First-principles data

An In atom (bonded to 6 O at 2.14 to 2.29 Å) in a-In-Zn-O (cation ratio In:Zn = 5:1) (defect-free, melt-quenched sample 1) was studied in HSE06 on r²SCAN geometries (remark: such values missed their lab check, which had only other elements; a learned potential made the glass), where its quadrupole coupling C_Q of ¹¹⁵In equals 223 MHz.